Calculated properties

[LAK] Pd5InP [P4/mmm], r2SCAN structure: vF (Fermi-surface average) = 7.01 ×10⁵ m/s
[r2SCAN meta-GGA] polar orthorhombic (Pca21) HfO2 with Gd on 6.25% of the cation sites and Ta on 6.25% of the cation sites, stress-free, one quasi-random Hf28Gd2Ta2O64 cell, uniform polarization reversal with the polar and spacer layers swapping roles (remark: not checked against measurements): reaction energy of polarization switching, E_final − E_initial, without dopant rearrangement = -2.3 meV per formula unit, ½ΔP on switching, c-axis component = 51.5 μC cm⁻²
[PBEsol on r²SCAN+rVV10 geometries] rutile TiO₂ with 2 Al_Ti and 1 V_O per 16-f.u. cell, lowest arrangement found, (100) film clamped to the lattice of RuO2, space group P1, the ideal rutile cell's axes (remark: this method missed its lab check; the rutile cell can't hold a distortion that may lower it): optical relative permittivity parallel to a = 6.39, b-axis optical permittivity = 6.33, optical dielectric constant along the c axis = 7.11
[rev-vdW-DF2//r²SCAN+rVV10] (0001)-oriented 4H-SiC whose topmost Si atoms each carry one OH, reaction O-H* + Ru(tmm)(CO)3 → O-Ru(CO)3(tmm·H)* (Ru(tmm)(CO)3 = tricarbonyl(trimethylenemethane)ruthenium), 0.98 nm² cell (remark: r2SCAN+rVV10 missed its lab check on barriers; on the hexagonally stacked one of this polytype's two terraces): activation barrier from the adsorbed state = 1.94 eV, apparent activation energy relative to the separated reactants = 1.55 eV
[r2SCAN meta-GGA] Si(111), with one H on each top Si atom, then modified (H replaced by F: 5.2 per nm²), recoil ejection of SiF from the surface, kick along the outward normal to the group SiF as a whole, which has 3 Si-Si bonds to the surface and whose Si lies 1.62 Å below the highest atom, 1.15 nm² cell at 0 K (remark: on a coarse k-mesh that may miss the band edges): calculated pre-kick E_gap of the slab = 1.39 eV
[B2GP-PLYP-D3(BJ)//ωB97X-D3(BJ)] the gas-phase dissociative ionization e⁻ + GaO2 → GaO⁺ + O + 2 e⁻ (remark: not checked against measurements): thermodynamic threshold (T = 0 K) = 13.01 eV
[r²SCAN + harmonic transition-state theory] W [Im3̄m, cubic], interstitial P diffusion, under 1 bar each of PH3 and H2, as if the solution stayed dilute and no compound formed (remark: not checked against measurements; the barrier differs much at the rougher settings that chose the path): log₁₀ of the permeability Φ (atoms m⁻¹ s⁻¹) at 100 °C = -60.9, log₁₀ of the permeability Φ (atoms m⁻¹ s⁻¹) at 400 °C = -23.9, log₁₀ of the permeability Φ (atoms m⁻¹ s⁻¹) at 800 °C = -6.5
[r²SCAN+rVV10] tetragonal (P42/nmc) HfO2 with Mg on 3.12% of the cation sites and compensating vacancies on 1.56% of the O sites, clamped to the polar phase's (111) plane at -3% biaxial strain, in its own lowest orientation, one quasi-random Hf31MgO63 cell (remark: the tetragonal cell is distorted, and is tetragonal only on average): mean Born effective charge on Mg atoms = 2.26 e, mean Born effective charge on Hf atoms = 5.02 e, mean Born effective charge on O atoms = -2.51 e
[r2SCAN meta-GGA] amorphous In-Ga-Zn oxide (In:Ga:Zn = 1:4:1), Ga atom (neighbours O at 1.83, 1.83, 1.84 and 1.87 Å; nearest metal Ga at 3.00 Å; 4.42 Å from the defect) at an O vacancy (charge +1; the missing O was bonded to 1 In and 2 Ga; nearest metals In at 1.2 Å, Ga at 2.6 Å, Ga at 3.1 Å, Ga at 3.3 Å and Zn at 3.4 Å) (remark: a learned potential made the glass; this form is never the stable one in HSE06): local s spin magnetization inside the PAW sphere = 0.001 electrons, spin-up minus spin-down p occupancy of the atom's PAW sphere = 0.001 electrons, net spin of d character in the atom's projector augmented-wave sphere = 0.000 electrons
[HSE06 hybrid DFT] theta-Al₂O₃, V_Al center, charge 0, spin 3/2, on the Al site with 4 O at a mean 1.77 Å, about C2 symmetry, nucleus: O with 3 Al at 1.75 to 1.85 Å, 2.7 Å from the atom with the most spin, mean of 2 alike (remark: the ground state is unsure): Fermi contact hyperfine coupling a_iso of ¹⁷O = -1.63 MHz, ¹⁷O anisotropic HFCC A_aniso (A∥ = A_iso + 2A_aniso) = -1.18 MHz, ¹⁷O quadrupolar coupling constant CQ = 3.68 MHz, quadrupole asymmetry parameter = 0.30, Voronoi atomic spin population ρ = 0.020 electrons, integrated s spin density inside the atomic PAW sphere = 0.001 electrons
[PBE0-D3(BJ)] gas-phase reaction GeCl(OH)3 → Ge(OH)3 + Cl: length of the Ge-Cl bond to the dissociating ligand before dissociation = 2.144 Å, sum of Wiberg-Mayer bond orders to the leaving ligand = 0.83, inverse compliance constant of the breaking bond = 245 N/m, q_Bader(LG), reactant (LG = leaving group) = -0.57 e, vertical electronic dissociation energy (unrelaxed fragments) = 412 kJ/mol
[harmonic transition-state theory on r²SCAN+rVV10//rev-vdW-DF2] reaction CHCHCHCHC* + O* → CHCCHCHC* + OH* on the Ni(111) surface (remark: the same calculation in rev-vdW-DF2 missed its lab check on barriers; a much lower path may exist): log10 k_fwd (s⁻¹ per site, unit coverages) at 200 °C = -3.3, log10 k_fwd (s⁻¹ per site, unit coverages) at 300 °C = -0.3, log10 k_fwd (s⁻¹ per site, unit coverages) at 400 °C = 1.7, log10 kb (s⁻¹ per site, unit coverages) at 300 °C = -1.6
[r²SCAN+rVV10] antipolar orthorhombic (Pbca) Hf0.25Zr0.75O2, stress-free, one quasi-random Zr24Hf8O64 cell: Q_Bader(Hf), mean = 2.73 e, Q_Bader(Zr), mean = 2.69 e, Q_Bader(O), mean = -1.35 e
[PBE0-D3(BJ)//ωB97X-D3(BJ)] gas-phase dissociative ionization e⁻ + SiEt(NMe2) → SiEt⁺ + NMe2 + 2 e⁻ (remark: not checked against measurements): thermodynamic threshold (T = 0 K) = 10.65 eV
[r²SCAN on r²SCAN+rVV10 geometries] 2H-MoSe2 (P63/mmc) with Nb on 2% of the Mo sites (3.2×10²⁰ cm⁻³), bulk layered crystal, periodic array of neutral dopants, at the undoped r2SCAN+rVV10 lattice, no spin-orbit coupling (remark: not checked against measurements): band velocity at the Fermi surface normalized to the undoped band's (corrected for the dopant array's band folding) = 0.97, Bloch spectral weight of the unfolded band at the Fermi level EF = 84 %, Nb character of the band at the Fermi surface = 4.1 %, band weight on replaced host atom (undoped, at FS) = 1.4 %
[r²SCAN + spin-orbit coupling] Bi2Te3-type In2Te3 [R-3m], r2SCAN structure (remark: without dispersion, so weakly bound layers or chains may lie too far apart): ballistic conductance per unit area across the (0001) plane = 0.181 ×10¹⁵ S/m², ballistic conductance per unit area across the (101̄0) plane = 0.107 ×10¹⁵ S/m², ballistic conductance per unit area across the (112̄0) plane = 0.106 ×10¹⁵ S/m², ballistic conductance per unit area across the (101̄1) plane = 0.109 ×10¹⁵ S/m²